Computed values

We ran r2SCAN ΔSCF on HSE06 geometries on an O atom (bonded to 2 Si at 1.62 to 1.64 Å with an angle of 131°; 2.5 Å from the defect's centre; 2.9 Å into the amorphous SiO2 from the interface) at an O vacancy (charge 0; 2.7 Å into the amorphous SiO2 from the interface) in a stack of SiO<sub>2</sub>/Si(001) (biaxial strain: 1.5%, compressive) (remark: atoms' shifts narrowly missed their lab check; one small model of the interface) and found that its core-level O 1s binding-energy shift (relative to the same atom without the defect) is -0.30 eV.
When an O atom (bonded to 3 Zn at 1.96 to 2.07 Å and 1 In at 2.15 Å; 2.7 Å from the defect's centre; 2.8 Å into the amorphous InGaZn4O7 from the interface) at an O vacancy (charge 0; 2.2 Å into the amorphous InGaZn4O7 from the interface) in a stack of amorphous Al<sub>2</sub>O<sub>3</sub>/amorphous InGaZn<sub>4</sub>O<sub>7</sub> heterostructure is calculated with r2SCAN ΔSCF on HSE06 geometries (remark: atoms' shifts narrowly missed their lab check; one small model of the interface), the core-level O 1s binding-energy shift (relative to the same atom without the defect) is -0.06 eV.
We ran HSE06 ΔSCF on r2SCAN geometries on an O atom (of a hydroxyl; neighbours Zn at 2.07 Å (which has 5 O), Zn at 2.17 Å (4 O), In at 2.21 Å (5 O); H at 0.982 Å; 0.98 Å from the defect) at interstitial H (charge -1; as a hydroxyl; nearest metals In at 2.4 Å, In at 2.5 Å, Zn at 2.6 Å, Zn at 2.8 Å and In at 3.0 Å) in amorphous InZnO_x (In/Zn = 1/3) (remark: a learned potential made the glass; it may ionize in a larger cell; metals trap two of the electrons, and in HSE06 such forms are almost never as stable as charge +1; without the cell's charged background, about 0.2 eV higher per unit of positive charge) and found that its core-level O 1s binding-energy shift (relative to its element's mean in the defect-free film) is 0.99 eV.
When an O atom (bonded to 2 Si at 1.65 to 1.66 Å with an angle of 142°; 2.1 Å from the defect's centre; 0.1 Å into the Si0.75Ge0.25 from the Si0.75Ge0.25/SiO2 interface at the channel's upper face) at a Si dangling bond (backed by one Ge, one O and one Si) with added F (charge 0; 0.2 Å into the Si0.75Ge0.25 from the Si0.75Ge0.25/SiO2 interface at the channel's upper face) in a stack of HfO<sub>2</sub>/SiO<sub>2</sub> on strained Si<sub>0.75</sub>Ge<sub>0.25</sub>(001) with the in-plane lattice constant of Si is calculated with PBEsol ΔSCF on HSE06 geometries (remark: atoms' shifts narrowly missed their lab check; one small model of the interface; the alloy is an ordered stand-in), the core-level O 1s binding-energy shift (relative to the same atom without the defect) is 0.16 eV, the initial-state part of the O 1s shift (relative to the same atom without the defect) is 0.15 eV and the final-state (screening) part of the O 1s shift (relative to the same atom without the defect) is 0.01 eV.
When an O atom (of a hydroxyl; neighbours In at 2.09 Å (which has 5 O), In at 2.14 Å (6 O), In at 2.55 Å (6 O); H at 0.992 Å; 0.99 Å from the defect) at interstitial H (charge +1; as a hydroxyl; nearest metals In at 2.5 Å, In at 2.5 Å, In at 2.8 Å, In at 3.0 Å and In at 3.1 Å) in amorphous InGaO_x (In/Ga = 2/1) is calculated with HSE06 ΔSCF on r2SCAN geometries (remark: a learned potential made the glass; without the cell's charged background, about 0.2 eV higher per unit of positive charge), the core-level O 1s binding-energy shift (relative to its element's mean in the defect-free film) is 1.59 eV.
When an O atom (bonded to H and C, and to Ta of the surface) of intact adsorbed CF3COOH on bare cubic TaN(100), distorted (coverage 0.65 per nm²) is calculated with PBEsol ΔSCF on r2SCAN+rVV10 geometries (remark: not checked against measurements; the thin slab distorts; the surface is metastable, as it has a lower form; the slab is probably too thin, so it may be 0.4 eV off), the core-level O 1s binding-energy shift (relative to O bonded to H and C in gaseous CF3COOH, after adding the adsorbate-free surface's work function) is -4.57 eV.
When an O atom (neighbours In at 2.04 Å (which has 4 O), In at 2.12 Å (5 O), In at 2.15 Å (5 O); 2.58 Å from the defect) at an O vacancy (charge +2; the missing O was bonded to 3 In; nearest metals In at 2.4 Å, In at 2.5 Å, In at 3.0 Å, Zn at 3.1 Å and In at 3.2 Å) in amorphous In-Ga-Zn oxide (In:Ga:Zn = 3:1:1) is calculated with HSE06 ΔSCF on r2SCAN geometries (remark: not checked against measurements; a learned potential made the glass; without the cell's charged background, about 0.2 eV higher per unit of positive charge), the core-level O 1s binding-energy shift (relative to its element's mean in the defect-free film) is 0.29 eV.
We ran PBEsol ΔSCF on HSE06 geometries on an O atom (bonded to 1 H at 0.99 Å, 1 Al at 1.99 Å, 1 Zn at 2.07 Å and 1 In at 2.39 Å; bonded to the added H; 0.7 Å into the amorphous In3GaZn2O8 from the interface) at an In vacancy with added 2 H (charge +1; 1.5 Å into the amorphous In3GaZn2O8 from the interface) in a stack of amorphous Al<sub>2</sub>O<sub>3</sub>/amorphous In<sub>3</sub>GaZn<sub>2</sub>O<sub>8</sub> heterostructure (remark: atoms' shifts narrowly missed their lab check; one small model of the interface; includes a wider rearrangement of the stack) and found that its core-level O 1s binding-energy shift (relative to the mean line inside the amorphous In3GaZn2O8 without the defect) is 1.30 eV, its initial-state part of the O 1s shift (relative to the mean line inside the amorphous In3GaZn2O8 without the defect) is 0.35 eV and its final-state (screening) part of the O 1s shift (relative to the mean line inside the amorphous In3GaZn2O8 without the defect) is 0.95 eV.
We ran PBEsol ΔSCF on r2SCAN+rVV10 geometries on an O atom (in C4H13N2OZr; bonded to H and Zr; accepting an H bond from O) of the adsorbed product of the step O-Zr(NMe2)3* + H2O → O-Zr(NMe2)2(OH)* + HNMe2 (earlier: Zr(NMe2)4 binds at O-H and loses NMe2 as HNMe2) on hydroxylated hexagonal La<sub>2</sub>O<sub>3</sub>(0001) (10.0 OH/nm²) (θ = 0.83 nm⁻²) (remark: not checked against measurements; one of several forms of this termination; the surface is metastable, as it has a lower form; the product may have lower forms; a little less sure, as it converged slowly) and found that its core-level O 1s binding-energy shift (relative to O bonded to 2 H in gaseous H2O) is -5.57 eV.
We ran LAK ΔSCF on r2SCAN geometries on an O atom (bonded to 2 Si at 1.68 to 1.71 Å and 1 Ti at 2.54 Å; 2.3 Å from the defect's centre; 2.3 Å into the amorphous SiO2 from the electrode's outer plane) at an O vacancy (2.0 Å into the amorphous SiO2 from the electrode's outer plane) in a stack of amorphous SiO2 between TiN(001) electrodes with 1.7 more O per nm² (remark: atoms' shifts narrowly missed their lab check; one small model of the interface) and found that its core-level O 1s binding-energy shift (relative to the same atom without the defect) is -0.29 eV.
When an O atom (bonded to 4 Hf at 2.09 to 2.51 Å; 4.2 Å from the defect's centre; 3.6 Å into the amorphous HfO2 from the SiO2/HfO2 interface nearest the channel's upper face) at an O vacancy (charge +2; 4.5 Å into the amorphous HfO2 from the SiO2/HfO2 interface nearest the channel's upper face) in a stack of HfO<sub>2</sub> on SiO<sub>2</sub>/Si(001) is calculated with HSE06 ΔSCF (remark: atoms' shifts narrowly missed their lab check; one small model of the interface; includes a wider rearrangement of the stack; a final state kept from drawing electrons into an empty level; includes this model's interface dipole), the core-level O 1s binding-energy shift (relative to the mean line inside the amorphous SiO2 on the channel's upper face without the defect) is -0.92 eV.
When an O atom (neighbours Ga at 1.89 Å (which has 4 O), Zn at 2.07 Å (5 O), Zn at 2.09 Å (4 O), In at 2.20 Å (6 O)) in amorphous In-Ga-Zn oxide (In:Ga:Zn = 2:1:3) (defect-free, quenched sample 5) is calculated with r2SCAN ΔSCF (remark: not checked against measurements; a learned potential made the glass), the core-level O 1s binding-energy shift (relative to its element's mean in the defect-free film) is -0.13 eV.
We ran r2SCAN ΔSCF on an O atom (neighbours Ga at 1.88 Å (which has 4 O), Ga at 1.91 Å (5 O), Ga at 2.07 Å (5 O)) in amorphous InGaO_x (In/Ga = 1/5) (no defects, quench #3) (remark: not checked against measurements; a learned potential made the glass) and found that its core-level O 1s binding-energy shift (relative to its element's mean in the defect-free film) is -0.10 eV.
We ran HSE06 ΔSCF on an O atom (bonded to 3 Al at 1.77 to 1.97 Å; 4.0 Å into the amorphous Al2O3 from the interface) in a stack of amorphous Al2O3 on amorphous InGaZnO4 (remark: atoms' shifts narrowly missed their lab check; one small model of the interface) and found that its core-level O 1s binding-energy shift (relative to the mean line inside the amorphous Al2O3) is 0.55 eV.
When an O atom (neighbours Zn at 1.90 Å (which has 4 O), Ga at 1.91 Å (5 O), In at 2.16 Å (5 O); 2.44 Å from the defect) at interstitial H (charge -1; as H on metal; nearest metals In at 1.9 Å, Ga at 1.9 Å, Zn at 2.0 Å, Ga at 3.1 Å and Ga at 3.3 Å) in amorphous In-Ga-Zn oxide (In:Ga:Zn = 1:3:2) is calculated with r2SCAN ΔSCF (remark: not checked against measurements; a learned potential made the glass; usually not the lowest form at this charge; without the cell's charged background, about 0.2 eV higher per unit of positive charge), the core-level O 1s binding-energy shift (relative to its element's mean in the defect-free film) is -1.02 eV.
We ran PBEsol ΔSCF on HSE06+D3(BJ) geometries on an O atom (bonded to 1 H at 0.96 Å and 2 Hf at 2.10 to 2.16 Å; bonded to the added H; 1.1 Å into the amorphous HfO2 from the interface) at Cl on S's site with added H (charge 0; spin moment 2 μB; 0.5 Å into the monolayer MoS2 from the interface) in a stack of a-HfO<sub>2</sub> on monolayer MoS<sub>2</sub> (remark: atoms' shifts narrowly missed their lab check; one small model of the interface; the mean of any spin-split line) and found that its core-level O 1s binding-energy shift (relative to the mean line inside the amorphous HfO2 without the defect) is 1.47 eV.
We ran r2SCAN ΔSCF on an O atom (of a hydroxyl; neighbours Ga at 1.86 Å (which has 4 O), Ga at 1.95 Å (5 O); H at 1.009 Å; 1.01 Å from the defect) at an O vacancy holding two H (charge +2; as one H on metal and a hydroxyl; the missing O was bonded to 3 Ga; nearest metals Ga at 1.7 Å, Ga at 2.1 Å, Ga at 2.9 Å, Ga at 3.3 Å and Ga at 3.4 Å) in a-Ga<sub>2</sub>O<sub>3</sub> (remark: a learned potential made the glass; without the cell's charged background, about 0.2 eV higher per unit of positive charge) and found that its core-level O 1s binding-energy shift (relative to its element's mean in the defect-free film) is 1.39 eV.
When an O atom (bonded to 1 H at 0.98 Å and 2 Ge at 1.89 to 2.04 Å; bonded to the added H; 0.5 Å into the amorphous GeO2 from the interface) at interstitial H (charge +1; 0.1 Å into the amorphous GeO2 from the interface) in a stack of Ge(001) with an overlayer of GeO<sub>2</sub> is calculated with HSE06 ΔSCF (remark: atoms' shifts narrowly missed their lab check; one small model of the interface), the core-level O 1s binding-energy shift (relative to the same atom without the defect) is 2.46 eV.
We ran HSE06 ΔSCF on r2SCAN geometries on the O atom (of those within 4 Å) whose 1s level changes most at an O vacancy holding two H (charge 0) in a-InGaZnO<sub>4</sub> (cooling rate 3 K/ps) (remark: not checked against measurements; a learned potential made the glass; some sites include a lasting rearrangement of the glass) and found that its core-level O 1s binding-energy shift (relative to its element's mean in the defect-free film, mean over 8 sites) is -0.16 eV, its core-level O 1s binding-energy shift (relative to its element's mean in the defect-free film, lowest of 8 sites) is -0.69 eV, its core-level O 1s binding-energy shift (relative to its element's mean in the defect-free film, highest of 8 sites) is 0.26 eV and its scatter (1σ) of the core-level O 1s binding-energy shift (over 8 sites) is 0.37 eV.
When an O atom (neighbours Ga at 1.83 Å (which has 4 O), Ga at 1.85 Å (4 O), Zn at 2.05 Å (4 O)) in amorphous GaZnO_x (Ga/Zn = 1/1) (no defects, quench #3) is calculated with HSE06 ΔSCF on r2SCAN geometries (remark: not checked against measurements; a learned potential made the glass), the core-level O 1s binding-energy shift (relative to its element's mean in the defect-free film) is -0.13 eV.
When an O atom (bonded to 1 Zn at 1.96 Å and 2 Hf at 1.98 to 2.36 Å; 2.1 Å into the amorphous HfO2 from the interface) in a stack of amorphous HfO<sub>2</sub>/amorphous InGaZnO<sub>4</sub> heterostructure is calculated with r2SCAN ΔSCF on HSE06 geometries (remark: atoms' shifts narrowly missed their lab check; one small model of the interface), the core-level O 1s binding-energy shift (relative to the mean line inside the amorphous HfO2) is -0.31 eV.
We ran r2SCAN ΔSCF on HSE06 geometries on an O atom (bonded to 4 Zr at 2.11 to 2.36 Å; 2.2 Å from the defect's centre; 5.9 Å into the amorphous ZrO2 from the interface) at an O vacancy (charge +1; spin moment 1 μB; 5.6 Å into the amorphous ZrO2 from the interface) in a stack of amorphous ZrO<sub>2</sub>/amorphous Al<sub>2</sub>O<sub>3</sub> heterostructure (remark: atoms' shifts narrowly missed their lab check; one small model of the interface; the mean of any spin-split line; includes a wider rearrangement of the stack) and found that its core-level O 1s binding-energy shift (relative to the mean line inside the amorphous ZrO2 without the defect) is 0.54 eV.
We ran PBEsol ΔSCF on r2SCAN+rVV10 geometries on an O atom (in HO2; bonded to H and O; donating an H bond to N) of reacted O2 (turned into HO2 (with H from the slab, on Si)) on β-Si3N4(0001) with 6.0 Si-H and 6.0 NH per nm² (θ = 0.67 nm⁻²) (remark: not checked against measurements; other products may be lower; less sure, as electrons probably drifted into a level that the hole pulls down) and found that its core-level O 1s binding-energy shift (relative to O bonded to 2 H in gaseous H2O) is -2.49 eV.
When an O atom (bonded to 3 Si at 1.77 to 1.88 Å; 2.2 Å from the defect's centre; 2.6 Å into the amorphous SiO2 from the interface) at an O vacancy (charge +2; 4.6 Å into the amorphous SiO2 from the interface) in a stack of amorphous SiO<sub>2</sub> with a monoclinic HfO<sub>2</sub>(001) overlayer is calculated with PBEsol ΔSCF on HSE06 geometries (remark: atoms' shifts narrowly missed their lab check; one small model of the interface), the core-level O 1s binding-energy shift (relative to the same atom without the defect) is 2.96 eV, the initial-state part of the O 1s shift (relative to the same atom without the defect) is 3.36 eV and the final-state (screening) part of the O 1s shift (relative to the same atom without the defect) is -0.40 eV.
We ran LAK ΔSCF on r2SCAN geometries on an O atom (neighbours Zn at 1.92 Å (which has 4 O), In at 2.04 Å (5 O), In at 2.13 Å (6 O); 3.05 Å from the defect) at an O vacancy holding one H (charge -1; as H on metal; the missing O was bonded to 3 In and 1 Zn; nearest metals In at 1.8 Å, In at 2.3 Å, Zn at 2.7 Å, In at 3.7 Å and In at 3.8 Å) in amorphous InZnO_x (In/Zn = 2/1) (remark: not checked against measurements; a learned potential made the glass; it may ionize in a larger cell; metals trap two of the electrons, and in HSE06 such forms are almost never as stable as charge +1; without the cell's charged background, about 0.2 eV higher per unit of positive charge) and found that its core-level O 1s binding-energy shift (relative to its element's mean in the defect-free film) is -1.07 eV.
When the Cu<sub>Mg</sub> defect in MgO (magnesia) (charge -1, atom: O with 5 Mg at 2.00 to 2.08 Å and 1 Cu at 2.23 Å, 2.2 Å from the defect) is calculated with r2SCAN ΔSCF (remark: such values missed their lab check), the core-level O 1s binding-energy shift (relative to the perfect crystal) is -0.85 eV, the initial-state part of the O 1s shift (relative to the perfect crystal) is -0.63 eV and the final-state (screening) part of the O 1s shift (relative to the perfect crystal) is -0.22 eV.
We ran r2SCAN ΔSCF on r2SCAN+rVV10 geometries on an O atom (in C10H10LaO3; bonded to O and C; one of 2 alike) of the adsorbed product of the step O-La(C5H5)2* + O3 → O-La(C5H5)(C5H5O3)* (earlier: LaCp3 binds at O-H and loses Cp as CpH) on α-cristobalite SiO2(101) with 4.9 single silanols per nm² (coverage 0.61 per nm²) (remark: not checked against measurements; the product may have lower forms; less sure, as electrons probably drifted into a level that the hole pulls down) and found that its core-level O 1s binding-energy shift (relative to O bonded to O in gaseous O3) is -3.28 eV and its final-state (screening) part of the O 1s shift (relative to O bonded to O in gaseous O3) is -1.80 eV.
We ran LAK ΔSCF on r2SCAN geometries on an O atom (neighbours Zn at 1.91 Å (which has 4 O), In at 2.08 Å (5 O), Zn at 2.21 Å (4 O), In at 2.25 Å (6 O); 2.56 Å from the defect) at an O vacancy holding one H (charge -1; as H on metal; the missing O was bonded to 3 In and 1 Zn; nearest metals In at 1.6 Å, In at 2.0 Å, Zn at 2.1 Å, In at 2.7 Å and In at 3.4 Å) in In-Ga-Zn oxide (amorphous, 5:1:3 metal atomic ratio) (remark: not checked against measurements; a learned potential made the glass; it may ionize in a larger cell; metals trap two of the electrons, and in HSE06 such forms are almost never as stable as charge +1; without the cell's charged background, about 0.2 eV higher per unit of positive charge) and found that its core-level O 1s binding-energy shift (relative to its element's mean in the defect-free film) is -0.28 eV.
We ran r2SCAN ΔSCF on an O atom (neighbours Ga at 1.89 Å (which has 4 O), Ga at 1.97 Å (4 O), In at 2.23 Å (6 O), In at 2.43 Å (5 O); 3.97 Å from the defect) at an O vacancy (charge +2; the missing O was bonded to 2 In and 2 Ga; nearest metals Ga at 2.0 Å, Ga at 2.1 Å, In at 2.6 Å, In at 2.7 Å and In at 3.6 Å) in amorphous In-Ga oxide (In:Ga = 3:1) (remark: not checked against measurements; a learned potential made the glass; without the cell's charged background, about 0.2 eV higher per unit of positive charge) and found that its core-level O 1s binding-energy shift (relative to its element's mean in the defect-free film) is 1.05 eV.
When an O atom (in C6H14O3V; bonded to C and V, and to Hf of the surface; one of 2 alike) of the adsorbed product of the step O-H* + VO(OiPr)3 → O-VO(OiPr)2* + iPrOH on monoclinic HfO<sub>2</sub>(-111) hydroxylated to 2.3 bridged and 2.3 terminal OH groups/nm² (θ = 0.76 nm⁻²) is calculated with PBEsol ΔSCF on r2SCAN+rVV10 geometries (remark: not checked against measurements; the product may have lower forms), the core-level O 1s binding-energy shift (relative to O bonded to C and V in gaseous VO(OiPr)3) is -0.16 eV.
When an O<sub>N</sub>-N<sub>B</sub> pair in h-boron nitride (at the measured lattice, charge -1, atom: O with 2 B at 1.37 Å, part of the defect) is calculated with r2SCAN ΔSCF (remark: such values missed their lab check), the core-level O 1s binding-energy shift (relative to O on N's site at charge +1) is -5.06 eV, the initial-state part of the O 1s shift (relative to O on N's site at charge +1) is -5.24 eV and the final-state (screening) part of the O 1s shift (relative to O on N's site at charge +1) is 0.18 eV.
When an O atom (neighbours Zn at 1.98 Å (which has 4 O), Zn at 2.01 Å (3 O), In at 2.14 Å (6 O), In at 2.15 Å (6 O); 2.64 Å from the defect) at an O vacancy holding one H (charge -1; as H on metal; the missing O was bonded to 4 Zn; nearest metals Zn at 1.7 Å, Zn at 1.7 Å, Zn at 1.9 Å, Zn at 2.3 Å and Zn at 3.2 Å) in amorphous InZnO_x (In/Zn = 1/2) is calculated with HSE06 ΔSCF on r2SCAN geometries (remark: not checked against measurements; a learned potential made the glass; it may ionize in a larger cell; metals trap two of the electrons, and in HSE06 such forms are almost never as stable as charge +1; without the cell's charged background, about 0.2 eV higher per unit of positive charge), the core-level O 1s binding-energy shift (relative to its element's mean in the defect-free film) is -0.09 eV.